* O impurity in a Σ3 [11̄0](112) symmetric tilt boundary of FCC Al, solute concentration per unit boundary area: 1.28 nm⁻²: PBEsol (remark: the same calculation in r2SCAN missed its lab check) strongest-binding-site segregation energy, relative to the most stable site in bulk Al (negative if bound) -0.12 eV